Relaxed structures from a DFT study of Cu(Me-amd) adsorbed on Al-terminated θ-CuAl2(001) precovered with 6.2 C2H5 per nm²

They can include metastable forms and reference structures, such as a clean host or a free molecule. Learned potentials proposed many of the starting structures, and made any amorphous part.

A slab (Al64C22Cu25H54N2), relaxed in rev-vdW-DF2 with the first 48 atoms held:
167
Lattice="12.0884 0 0 0 12.0884 0 0 0 27.5" pbc="T T F"
Al 3.979 0.957 6
Al 10.023 0.957 6
Al 0.957 2.065 6
Al 7.001 2.065 6
Al 5.088 3.979 6
Al 11.132 3.979 6
Al 2.065 5.088 6
Al 8.11 5.088 6
Al 3.979 7.001 6
Al 10.023 7.001 6
Al 0.957 8.11 6
Al 7.001 8.11 6
Al 5.088 10.023 6
Al 11.132 10.023 6
Al 2.065 11.132 6
Al 8.11 11.132 6
Cu 0 0 7.218
Cu 6.044 0 7.218
Cu 3.022 3.022 7.218
Cu 9.066 3.022 7.218
Cu 0 6.044 7.218
Cu 6.044 6.044 7.218
Cu 3.022 9.066 7.218
Cu 9.066 9.066 7.218
Al 2.065 0.957 8.435
Al 8.11 0.957 8.435
Al 5.088 2.065 8.435
Al 11.132 2.065 8.435
Al 0.957 3.979 8.435
Al 7.001 3.979 8.435
Al 3.979 5.088 8.435
Al 10.023 5.088 8.435
Al 2.065 7.001 8.435
Al 8.11 7.001 8.435
Al 5.088 8.11 8.435
Al 11.132 8.11 8.435
Al 0.957 10.023 8.435
Al 7.001 10.023 8.435
Al 3.979 11.132 8.435
Al 10.023 11.132 8.435
Cu 0 0 9.653
Cu 6.044 0 9.653
Cu 3.022 3.022 9.653
Cu 9.066 3.022 9.653
Cu 0 6.044 9.653
Cu 6.044 6.044 9.653
Cu 3.022 9.066 9.653
Cu 9.066 9.066 9.653
Al 5.069 3.959 10.725
Al 9.99 6.982 10.732
Al 3.967 0.964 10.803
Al 10.046 1.025 10.836
Al 7.005 1.992 10.803
Al 11.159 3.92 10.85
Al 2.083 5.109 10.755
Al 8.113 5.057 10.795
Al 4.019 7.073 10.783
Al 0.984 8.116 10.824
Al 5.128 9.951 10.812
Al 2.088 11.194 10.803
Al 8.177 11.179 10.759
Al 0.957 2.05 10.9
Al 7.033 8.027 10.921
Al 11.122 10.084 10.854
Cu 6.083 11.984 12.038
Cu 0.095 6.027 12.123
Cu 9.126 9.115 12.092
Cu 12.072 0.051 12.172
Cu 2.942 3.11 12.166
Cu 3.097 9.119 12.158
Cu 8.862 3.009 12.26
Cu 6.214 5.886 12.358
Al 3.814 5.472 12.847
Al 9.992 5.299 12.886
Al 6.153 3.245 13.038
Al 11.177 8.127 12.96
Al 7.027 9.946 13.011
Al 0.932 10.012 12.965
Cu 4.445 1.302 13.141
Al 7.938 0.765 13.369
Al 1.959 1.152 13.434
Al 5.066 7.961 13.38
Al 10.569 1.5 13.487
Al 8.107 7.372 13.522
Al 4.459 10.761 13.548
Al 1.482 4.635 13.629
Al 1.84 7.458 13.625
Al 10.008 10.877 13.707
Al 7.864 4.785 14.245
H 3.89 3.841 14.697
N 5.442 2.434 14.767
H 10.628 3.426 15.077
N 7.264 1.041 15.2
H 1.456 11.602 15.166
C 1.437 0.611 15.318
H 0.365 0.858 15.265
H 9.282 2.365 15.257
C 10.381 2.374 15.288
H 0.714 3.151 15.419
C 4.351 3.165 15.424
C 4.822 7.714 15.353
H 11.303 9.533 15.374
H 4.314 0.062 15.548
C 0.914 4.23 15.515
C 8.306 7.709 15.508
C 4.29 11.049 15.535
C 6.201 1.7 15.629
H 12.002 4.7 15.553
H 3.818 5.81 15.595
C 1.462 7.566 15.61
H 3.952 8.321 15.628
H 8.163 8.795 15.644
C 10.748 10.459 15.585
H 9.003 0.033 15.726
H 5.582 5.711 15.668
H 0.454 7.123 15.692
H 10.476 7.866 15.683
H 11.544 11.217 15.661
H 3.56 2.484 15.765
H 9.883 6.22 15.846
H 5.699 8.228 15.766
H 3.243 10.796 15.752
H 1.227 9.743 15.931
C 4.717 6.332 15.953
H 2.138 6.819 16.039
H 7.474 7.229 16.042
C 9.648 7.267 16.089
C 8.088 0.38 16.212
C 8.06 4.354 16.234
H 7.866 3.272 16.25
H 4.713 3.765 16.268
H 6.207 10.277 16.324
H 9.152 4.426 16.352
C 1.547 8.835 16.463
H 7.589 11.592 16.643
C 1.926 0.91 16.735
C 10.834 2.004 16.698
C 5.184 10.511 16.658
H 2.572 9.013 16.82
H 2.944 0.546 16.915
H 10.815 0.924 16.892
H 11.85 2.346 16.912
H 2.664 4.233 16.888
C 1.595 4.481 16.868
H 8.38 1.066 17.02
H 1.905 1.98 16.975
H 9.141 9.805 16.98
C 10.113 10.316 16.978
C 5.835 1.706 17.093
H 4.665 6.349 17.058
H 4.781 9.586 17.087
H 4.757 1.569 17.235
H 1.502 5.526 17.185
H 9.694 7.367 17.188
H 0.91 8.759 17.362
H 1.28 0.406 17.476
H 10.181 2.485 17.451
H 6.096 2.677 17.542
H 6.323 4.837 17.509
C 7.412 4.975 17.475
H 5.257 11.227 17.492
H 9.969 11.286 17.473
H 7.596 6.054 17.564
H 10.78 9.735 17.637
H 6.355 0.928 17.652
H 1.111 3.88 17.659
H 7.827 4.508 18.386

A slab (Al64C22Cu25H54N2), relaxed in rev-vdW-DF2 with the first 48 atoms held:
167
Lattice="12.0884 0 0 0 12.0884 0 0 0 27.5" pbc="T T F"
Al 3.979 0.957 6
Al 10.023 0.957 6
Al 0.957 2.065 6
Al 7.001 2.065 6
Al 5.088 3.979 6
Al 11.132 3.979 6
Al 2.065 5.088 6
Al 8.11 5.088 6
Al 3.979 7.001 6
Al 10.023 7.001 6
Al 0.957 8.11 6
Al 7.001 8.11 6
Al 5.088 10.023 6
Al 11.132 10.023 6
Al 2.065 11.132 6
Al 8.11 11.132 6
Cu 0 0 7.218
Cu 6.044 0 7.218
Cu 3.022 3.022 7.218
Cu 9.066 3.022 7.218
Cu 0 6.044 7.218
Cu 6.044 6.044 7.218
Cu 3.022 9.066 7.218
Cu 9.066 9.066 7.218
Al 2.065 0.957 8.435
Al 8.11 0.957 8.435
Al 5.088 2.065 8.435
Al 11.132 2.065 8.435
Al 0.957 3.979 8.435
Al 7.001 3.979 8.435
Al 3.979 5.088 8.435
Al 10.023 5.088 8.435
Al 2.065 7.001 8.435
Al 8.11 7.001 8.435
Al 5.088 8.11 8.435
Al 11.132 8.11 8.435
Al 0.957 10.023 8.435
Al 7.001 10.023 8.435
Al 3.979 11.132 8.435
Al 10.023 11.132 8.435
Cu 0 0 9.653
Cu 6.044 0 9.653
Cu 3.022 3.022 9.653
Cu 9.066 3.022 9.653
Cu 0 6.044 9.653
Cu 6.044 6.044 9.653
Cu 3.022 9.066 9.653
Cu 9.066 9.066 9.653
Al 5.073 3.958 10.698
Al 9.98 6.977 10.732
Al 3.97 0.962 10.791
Al 10.054 1.026 10.839
Al 7.006 1.997 10.817
Al 11.164 3.923 10.839
Al 2.084 5.104 10.752
Al 8.106 5.051 10.814
Al 4.021 7.062 10.801
Al 0.986 8.124 10.826
Al 5.128 9.954 10.8
Al 2.087 11.193 10.804
Al 8.185 11.181 10.765
Al 0.959 2.052 10.909
Al 7.031 8.022 10.903
Al 11.115 10.087 10.854
Cu 6.104 11.978 12.05
Cu 0.096 6.056 12.116
Cu 9.108 9.105 12.095
Cu 12.067 0.051 12.178
Cu 8.91 3.01 12.24
Cu 2.955 3.086 12.177
Cu 3.098 9.116 12.155
Cu 6.179 5.872 12.345
Al 10.033 5.315 12.902
Al 3.77 5.433 12.862
Al 11.178 8.15 12.945
Al 6.009 3.212 13.044
Al 6.989 9.896 12.984
Al 0.937 10.014 12.969
Cu 4.416 1.231 13.14
Al 7.937 0.805 13.383
Al 1.953 1.108 13.442
Al 5.013 7.925 13.425
Al 10.56 1.503 13.501
Al 8.046 7.33 13.53
Al 1.36 4.576 13.582
Al 1.883 7.446 13.64
Al 4.456 10.739 13.556
Al 10.032 10.867 13.716
Al 7.91 4.64 14.121
H 3.787 3.712 14.717
N 5.411 2.409 14.81
H 10.846 3.404 15.15
H 1.613 11.506 15.146
N 7.298 1.1 15.223
C 1.501 0.505 15.329
H 0.413 0.663 15.277
C 10.469 2.382 15.312
H 9.374 2.513 15.343
C 4.739 7.619 15.39
H 8.404 8.977 15.437
H 11.151 9.357 15.397
H 0.973 3.056 15.509
C 4.26 3.054 15.452
C 1.164 4.14 15.541
H 5.292 5.535 15.464
H 10.475 7.516 15.503
C 8.322 7.878 15.462
H 0.371 7.295 15.599
C 1.429 7.603 15.607
C 10.739 10.358 15.594
C 4.388 10.983 15.555
H 11.637 10.996 15.641
H 4.391 12.084 15.591
H 9.041 0.076 15.705
C 6.214 1.717 15.664
H 3.572 5.815 15.716
H 3.918 8.269 15.712
H 3.508 2.316 15.754
H 5.654 8.06 15.802
H 3.366 10.699 15.839
C 4.571 6.216 15.931
H 2.175 4.235 15.966
H 11.394 5.265 15.962
H 1.27 9.768 15.989
C 7.533 4.661 16.114
H 9.514 6.168 16.079
H 1.957 6.77 16.09
C 9.569 7.262 16.079
H 7.441 7.652 16.082
C 8.131 0.41 16.208
H 6.547 4.188 16.206
H 6.354 10.162 16.154
H 4.543 3.661 16.323
H 7.336 5.727 16.296
C 0.166 4.825 16.487
C 1.567 8.839 16.496
C 10.961 1.831 16.649
C 5.38 10.437 16.589
H 7.633 11.61 16.614
H 10.922 0.738 16.706
C 1.969 0.794 16.757
H 11.997 2.113 16.848
H 2.993 0.451 16.938
H 2.596 8.976 16.858
H 8.434 1.063 17.037
H 1.921 1.862 17.02
H 0.637 5.64 17.047
H 4.722 6.154 17.027
H 9.132 9.855 17.043
C 10.124 10.325 17.003
C 5.854 1.705 17.131
H 9.48 4.446 17.137
H 9.75 7.583 17.119
H 4.993 9.535 17.079
H 8.443 3.029 17.248
C 8.434 4.125 17.226
H 11.856 4.122 17.234
H 4.795 1.457 17.274
H 0.928 8.755 17.393
H 5.566 11.163 17.395
H 1.329 0.26 17.483
H 10.369 2.222 17.493
H 10.029 11.322 17.453
H 6.01 2.705 17.565
H 6.453 0.996 17.702
H 10.779 9.748 17.679
H 8.075 4.464 18.215

A slab (Al64C22Cu25H54N2), relaxed in rev-vdW-DF2 with the first 48 atoms held:
167
Lattice="12.0884 0 0 0 12.0884 0 0 0 27.5" pbc="T T F"
Al 3.979 0.957 6
Al 10.023 0.957 6
Al 0.957 2.065 6
Al 7.001 2.065 6
Al 5.088 3.979 6
Al 11.132 3.979 6
Al 2.065 5.088 6
Al 8.11 5.088 6
Al 3.979 7.001 6
Al 10.023 7.001 6
Al 0.957 8.11 6
Al 7.001 8.11 6
Al 5.088 10.023 6
Al 11.132 10.023 6
Al 2.065 11.132 6
Al 8.11 11.132 6
Cu 0 0 7.218
Cu 6.044 0 7.218
Cu 3.022 3.022 7.218
Cu 9.066 3.022 7.218
Cu 0 6.044 7.218
Cu 6.044 6.044 7.218
Cu 3.022 9.066 7.218
Cu 9.066 9.066 7.218
Al 2.065 0.957 8.435
Al 8.11 0.957 8.435
Al 5.088 2.065 8.435
Al 11.132 2.065 8.435
Al 0.957 3.979 8.435
Al 7.001 3.979 8.435
Al 3.979 5.088 8.435
Al 10.023 5.088 8.435
Al 2.065 7.001 8.435
Al 8.11 7.001 8.435
Al 5.088 8.11 8.435
Al 11.132 8.11 8.435
Al 0.957 10.023 8.435
Al 7.001 10.023 8.435
Al 3.979 11.132 8.435
Al 10.023 11.132 8.435
Cu 0 0 9.653
Cu 6.044 0 9.653
Cu 3.022 3.022 9.653
Cu 9.066 3.022 9.653
Cu 0 6.044 9.653
Cu 6.044 6.044 9.653
Cu 3.022 9.066 9.653
Cu 9.066 9.066 9.653
Al 3.965 0.926 10.763
Al 0.886 2.098 10.759
Al 8.078 5.033 10.839
Al 2.052 5.099 10.764
Al 9.97 6.934 10.821
Al 3.952 6.992 10.756
Al 1.011 8.105 10.821
Al 6.991 8.094 10.797
Al 11.166 10.019 10.782
Al 5.13 3.897 10.856
Al 11.071 4.019 10.895
Al 5.04 10.057 10.942
Al 2.042 11.091 10.875
Al 8.178 11.205 10.876
Al 10.06 1.011 11.02
Al 7.048 2.027 10.964
Cu 3.011 3.027 12.045
Cu 6.021 5.962 12.082
Cu 0.013 6.056 12.099
Cu 9.132 9.046 12.056
Cu 9.104 3.055 12.235
Cu 3.01 9.12 12.223
Cu 12.071 12.043 12.159
Cu 6.032 12.073 12.164
Al 3.76 5.262 12.94
Al 11.366 8.249 12.912
Al 2.123 0.846 12.952
Al 0.87 3.86 12.99
Al 6.998 9.855 13.017
Al 4.998 7.941 13.148
Al 8.016 7.154 13.255
Al 8.113 0.995 13.373
Al 4.629 1.696 13.399
Al 7.429 4.513 13.492
Al 10.142 5.171 13.49
Al 1.881 7.167 13.533
Al 10.334 10.746 13.46
Al 11.171 1.937 13.554
Al 1.136 10.15 13.628
Al 4.1 11.048 13.644
H 4.784 3.618 15.029
Cu 6.602 8.38 14.986
H 6.441 0.663 15.1
H 7.492 11.381 15.126
C 7.505 0.396 15.228
C 4.526 2.559 15.213
H 2.366 2.915 15.235
H 11.518 6.195 15.224
H 7.051 2.837 15.313
H 9.518 8.185 15.299
C 7.423 3.868 15.364
C 10.858 5.323 15.369
H 11.281 8.424 15.43
C 10.105 10.282 15.411
H 0.436 11.672 15.419
C 10.81 1.779 15.525
H 8.511 3.761 15.517
H 11.545 4.468 15.472
C 1.854 7.16 15.547
H 5.606 10.259 15.494
C 1.268 10.953 15.491
H 2.171 11.584 15.472
C 4.543 10.561 15.565
H 10.368 0.787 15.687
H 9.978 2.486 15.685
H 3.994 9.616 15.734
H 9.079 10.542 15.701
H 3.029 5.32 15.785
H 2.645 7.884 15.807
C 10.301 8.813 15.759
H 5.291 2.183 15.906
C 3.153 2.475 15.87
H 0.924 7.585 15.95
H 10.777 10.91 16.013
H 2.859 1.438 16.076
H 1.299 5.115 16.073
C 2.136 5.812 16.208
H 4.59 6.66 16.203
H 0.599 1.273 16.546
H 0.286 3.008 16.476
H 5.708 4.606 16.491
C 6.804 4.612 16.538
C 11.889 2.027 16.583
H 7.124 5.661 16.577
H 9.237 6.221 16.553
H 4.994 0.286 16.715
C 7.934 0.746 16.651
C 10.066 5.506 16.662
H 8.003 1.828 16.823
H 3.127 3.019 16.832
N 6.126 7.933 16.774
H 10.229 8.629 16.844
C 1.206 10.235 16.841
C 4.439 11.434 16.818
H 8.904 0.311 16.915
H 0.335 9.576 16.937
H 9.641 4.56 17.026
H 2.099 9.622 17.024
C 4.938 7.178 17.104
H 3.406 11.686 17.088
H 2.304 5.911 17.296
H 7.2 0.338 17.366
N 7.769 9.372 17.439
H 7.084 4.141 17.5
H 10.721 5.891 17.464
H 4.109 7.826 17.454
H 11.455 1.993 17.598
H 4.876 10.898 17.68
H 1.145 10.97 17.664
C 6.796 8.57 17.773
H 5.104 6.41 17.88
H 9.42 10.512 18.016
C 8.575 9.981 18.477
H 8.021 10.729 19.078
C 6.368 8.297 19.2
H 9.006 9.243 19.182
H 5.293 8.494 19.33
H 6.531 7.238 19.459
H 6.917 8.914 19.917

A slab (Al64C22Cu25H54N2), relaxed in rev-vdW-DF2 with the first 48 atoms held:
167
Lattice="12.0884 0 0 0 12.0884 0 0 0 27.5" pbc="T T F"
Al 3.979 0.957 6
Al 10.023 0.957 6
Al 0.957 2.065 6
Al 7.001 2.065 6
Al 5.088 3.979 6
Al 11.132 3.979 6
Al 2.065 5.088 6
Al 8.11 5.088 6
Al 3.979 7.001 6
Al 10.023 7.001 6
Al 0.957 8.11 6
Al 7.001 8.11 6
Al 5.088 10.023 6
Al 11.132 10.023 6
Al 2.065 11.132 6
Al 8.11 11.132 6
Cu 0 0 7.218
Cu 6.044 0 7.218
Cu 3.022 3.022 7.218
Cu 9.066 3.022 7.218
Cu 0 6.044 7.218
Cu 6.044 6.044 7.218
Cu 3.022 9.066 7.218
Cu 9.066 9.066 7.218
Al 2.065 0.957 8.435
Al 8.11 0.957 8.435
Al 5.088 2.065 8.435
Al 11.132 2.065 8.435
Al 0.957 3.979 8.435
Al 7.001 3.979 8.435
Al 3.979 5.088 8.435
Al 10.023 5.088 8.435
Al 2.065 7.001 8.435
Al 8.11 7.001 8.435
Al 5.088 8.11 8.435
Al 11.132 8.11 8.435
Al 0.957 10.023 8.435
Al 7.001 10.023 8.435
Al 3.979 11.132 8.435
Al 10.023 11.132 8.435
Cu 0 0 9.653
Cu 6.044 0 9.653
Cu 3.022 3.022 9.653
Cu 9.066 3.022 9.653
Cu 0 6.044 9.653
Cu 6.044 6.044 9.653
Cu 3.022 9.066 9.653
Cu 9.066 9.066 9.653
Al 9.954 6.96 10.676
Al 8.203 11.254 10.718
Al 3.94 0.906 10.764
Al 0.907 2.101 10.788
Al 5.139 3.915 10.841
Al 8.036 4.991 10.84
Al 2.077 5.091 10.809
Al 3.937 6.952 10.804
Al 0.932 8.13 10.762
Al 7.023 8.094 10.816
Al 5.076 10.045 10.794
Al 11.088 10.078 10.808
Al 10.079 1.053 10.913
Al 7.06 2.051 10.939
Al 11.086 3.994 10.902
Al 1.997 11.031 10.884
Cu 6.012 0.103 12.094
Cu 3.063 2.947 12.088
Cu 6.065 6.059 12.147
Cu 12.073 6.097 12.117
Cu 9.068 8.996 12.108
Cu 2.906 8.966 12.184
Cu 11.97 12.017 12.227
Cu 9.027 2.995 12.296
Al 2.089 0.746 12.877
Al 9.772 5.551 12.922
Al 5.121 8.196 12.922
Al 11.298 8.394 12.878
Al 7.099 10.153 12.915
Al 0.934 3.945 12.978
Al 3.917 5.116 13.002
Al 4.204 10.819 13.331
Al 4.509 1.443 13.618
Al 7.39 4.591 13.608
Al 9.887 10.832 13.647
Al 7.823 0.852 13.655
Al 10.543 1.406 13.672
Al 1.532 7.323 13.666
Al 1.153 10.207 13.692
Al 7.825 7.5 13.808
Cu 5.803 9.486 14.801
C 0.662 3.621 14.908
H 0.499 2.543 15.046
C 3.785 5.418 14.97
H 10.673 4.258 15.063
H 4.212 4.465 15.32
H 2.737 5.401 15.286
H 10.029 6.836 15.274
H 4.214 7.547 15.27
H 6.127 0.032 15.353
H 3.533 2.778 15.428
H 7.303 2.851 15.42
H 1.634 3.827 15.386
H 11.851 5.521 15.425
H 5.613 6.477 15.444
H 10.548 9.104 15.387
H 2.792 11.144 15.391
H 1.282 11.999 15.441
C 7.178 0.32 15.546
C 4.347 2.043 15.528
C 7.497 3.932 15.504
C 11.646 4.449 15.547
C 10.396 10.189 15.518
C 1.708 10.98 15.524
H 7.723 11.444 15.545
H 8.595 3.993 15.622
C 4.534 6.553 15.632
H 11.414 10.596 15.622
C 10.419 1.539 15.697
C 1.494 7.65 15.676
H 2.404 8.27 15.749
H 0.671 8.383 15.718
H 9.611 0.801 15.807
H 5.253 2.62 15.754
N 8.127 7.581 15.755
H 9.918 2.504 15.861
C 9.386 6.941 16.161
N 6.359 8.906 16.537
H 11.52 4.247 16.627
H 9.244 5.928 16.573
H 4.553 0.181 16.71
H 2.922 0.867 16.675
C 3.988 1.125 16.7
H 4.391 6.569 16.729
H 11.812 0.26 16.802
C 11.417 1.281 16.828
H 0.189 1.965 16.828
H 5.753 4.31 16.789
C 6.839 4.479 16.769
C 7.368 8.081 16.765
H 8.597 10.121 16.78
C 9.651 10.417 16.837
C 7.279 0.922 16.95
H 6.993 5.558 16.878
H 1.98 5.875 16.939
C 1.385 6.799 16.949
H 9.941 7.551 16.891
C 1.518 10.479 16.964
H 6.549 1.724 17.11
H 8.272 1.341 17.168
H 0.345 6.509 17.153
H 2.24 9.689 17.213
H 0.516 10.075 17.172
H 9.673 11.464 17.158
H 4.819 10.11 17.282
H 7.077 0.152 17.717
H 4.179 1.626 17.666
H 7.256 3.99 17.668
C 5.555 9.387 17.659
H 10.118 9.833 17.653
H 1.689 11.303 17.68
H 10.92 1.403 17.808
H 1.722 7.386 17.821
C 7.673 7.709 18.199
H 4.994 8.572 18.152
H 8.36 6.865 18.29
H 6.164 9.898 18.424
H 6.742 7.446 18.721
H 8.11 8.57 18.729

A slab (Al64C22Cu25H54N2), relaxed in rev-vdW-DF2 with the first 48 atoms held:
167
Lattice="12.0884 0 0 0 12.0884 0 0 0 27.5" pbc="T T F"
Al 3.979 0.957 6
Al 10.023 0.957 6
Al 0.957 2.065 6
Al 7.001 2.065 6
Al 5.088 3.979 6
Al 11.132 3.979 6
Al 2.065 5.088 6
Al 8.11 5.088 6
Al 3.979 7.001 6
Al 10.023 7.001 6
Al 0.957 8.11 6
Al 7.001 8.11 6
Al 5.088 10.023 6
Al 11.132 10.023 6
Al 2.065 11.132 6
Al 8.11 11.132 6
Cu 0 0 7.218
Cu 6.044 0 7.218
Cu 3.022 3.022 7.218
Cu 9.066 3.022 7.218
Cu 0 6.044 7.218
Cu 6.044 6.044 7.218
Cu 3.022 9.066 7.218
Cu 9.066 9.066 7.218
Al 2.065 0.957 8.435
Al 8.11 0.957 8.435
Al 5.088 2.065 8.435
Al 11.132 2.065 8.435
Al 0.957 3.979 8.435
Al 7.001 3.979 8.435
Al 3.979 5.088 8.435
Al 10.023 5.088 8.435
Al 2.065 7.001 8.435
Al 8.11 7.001 8.435
Al 5.088 8.11 8.435
Al 11.132 8.11 8.435
Al 0.957 10.023 8.435
Al 7.001 10.023 8.435
Al 3.979 11.132 8.435
Al 10.023 11.132 8.435
Cu 0 0 9.653
Cu 6.044 0 9.653
Cu 3.022 3.022 9.653
Cu 9.066 3.022 9.653
Cu 0 6.044 9.653
Cu 6.044 6.044 9.653
Cu 3.022 9.066 9.653
Cu 9.066 9.066 9.653
Al 2.082 5.139 10.702
Al 11.208 9.977 10.711
Al 3.971 0.903 10.76
Al 0.886 2.109 10.769
Al 8.048 5.011 10.822
Al 9.997 6.929 10.77
Al 6.941 8.155 10.84
Al 8.145 11.157 10.817
Al 6.999 2.072 10.916
Al 5.119 3.94 10.87
Al 11.082 4.021 10.892
Al 4.024 7.074 10.864
Al 1.044 8.083 10.86
Al 2.054 11.061 10.91
Al 10.081 1.006 10.958
Al 5.064 10.042 10.966
Cu 3.001 3.003 12.027
Cu 9.105 9.025 12.041
Cu 0.018 0.005 12.137
Cu 0.006 6.08 12.095
Cu 9.107 3.028 12.215
Cu 5.982 6.041 12.167
Cu 6.088 12.074 12.167
Cu 3.011 9.081 12.303
Al 2.174 0.833 12.934
Al 3.631 5.178 12.915
Al 8.284 6.879 12.885
Al 11.341 8.34 12.935
Al 0.882 3.893 12.984
Al 8.207 0.914 13.165
Al 10.206 10.955 13.157
Al 4.728 1.745 13.318
Al 7.431 10.28 13.362
Al 7.427 4.437 13.514
Al 10.214 5.017 13.503
Al 4.185 11.037 13.492
Al 11.155 1.974 13.584
Al 1.725 7.109 13.632
Al 4.516 7.598 13.665
Al 1.097 10.249 13.722
H 4.957 3.61 15.007
H 7.638 7.309 14.965
C 4.691 2.547 15.146
H 10.913 6.675 15.125
H 6.008 9.145 15.136
C 7.072 9.416 15.119
Cu 8.968 11.689 15.104
H 2.54 2.913 15.267
C 10.839 5.587 15.337
H 9.001 8.398 15.306
H 7.329 2.785 15.408
C 7.555 3.865 15.432
H 11.886 5.247 15.359
H 5.894 6.586 15.428
H 8.652 3.902 15.543
C 7.934 8.231 15.506
C 4.189 10.897 15.487
H 1.125 12.056 15.482
C 10.926 1.844 15.589
H 4.233 6.134 15.61
C 4.894 7.017 15.574
C 1.605 7.271 15.645
C 0.838 10.995 15.6
H 11.819 11.02 15.594
H 3.196 11.34 15.63
H 4.054 9.836 15.746
H 5.483 2.111 15.768
H 9.982 2.378 15.792
H 10.739 0.795 15.874
C 3.347 2.448 15.858
H 2.321 5.183 15.907
H 0.618 7.683 15.9
H 2.324 8.071 15.881
H 7.177 10.203 15.879
H 6.048 12.025 15.928
H 3.051 1.403 16.038
H 0.315 3.375 16.168
H 10.924 8.913 16.292
C 5.18 11.582 16.436
H 0.82 1.714 16.5
C 12.041 2.386 16.487
C 1.895 6.018 16.493
H 5.818 4.457 16.646
C 6.914 4.529 16.649
H 7.829 7.968 16.574
C 10.213 5.418 16.716
H 7.165 5.596 16.715
N 9.713 10.563 16.697
H 3.36 2.958 16.839
H 9.218 5.878 16.772
C 4.84 7.718 16.931
N 8.357 0.215 16.958
H 4.695 0.299 17.008
H 10.109 4.364 17.012
H 0.983 5.631 16.968
H 5.557 8.546 17.013
C 1.286 10.514 16.983
H 1.092 9.447 17.147
C 10.388 9.362 17.142
H 6.93 1.725 17.183
H 3.846 8.128 17.162
H 2.356 10.672 17.168
H 5.588 10.876 17.176
H 2.608 6.228 17.306
H 11.699 2.487 17.534
H 10.835 5.908 17.488
H 9.694 8.595 17.532
H 7.27 4.064 17.584
C 9.085 11.363 17.557
C 7.793 1.305 17.713
H 5.086 7 17.734
H 0.742 11.074 17.765
H 8.517 2.133 17.863
H 11.138 9.559 17.923
H 7.435 0.991 18.709
C 9.184 11.24 19.055
H 9.782 10.375 19.357
H 9.644 0.057 19.481
H 8.184 11.144 19.504
